Computed values

## cubic Pt4SeS3 (Pm-3m, #221)
SevenNet-l3i5 (machine-learned potential) results
remark: doubtful: the cell and its end members may not have kept one structure
energy of mixing ΔE_mix (reference states: PtS and PtSe, both in space group Fm-3m): 10.99 meV per atom

## orthorhombic CdZn4Se3Te2 (Imm2, #44)
N12-SX results
calculated electronic band gap: 1.87 eV

## monoclinic CsCdInP2 (100) (C2/m, #12), 13.7 Å thick
DFT (PBEsol) results
electron affinity (EA): 2.95 eV

## Ba2ZnIn, (110) surface slab, ~14 Å thick, outermost Ba replaced by Y
HSE03 results
remark: doubtful
electronic density of states near the Fermi level (within about 0.2 eV): 0.517 states/eV per atom

## NbW4MoC6 (P-6m2), neutral W vacancy (site 2 of 2), 48-atom cell
r2SCAN meta-GGA results
electronic density of states near the Fermi level (within about 0.4 eV): 0.265 states/eV per atom

## tetragonal Pt2Ag3 (101) (I4/mmm, #139), 8.3 Å thick
HISS results
calculated electronic band gap: 0.00 eV

## rhombohedral ScBi2InO6 (R3, #146), Cd incorporated on the Bi sublattice (site 2 of 2), 1 out of 8
r2SCAN meta-GGA results
ΔE_sub: 1.43 eV

## monoclinic Ga5Al3P2As6 (Pm, #6), neutral As antisite on the P site (next to 1 Al and 3 Ga), supercell size: 32 atoms, reference: pure elements
HSE06 hybrid DFT results
remark: doubtful: it includes the strain energy of another functional's geometry
formation enthalpy: 0.13 eV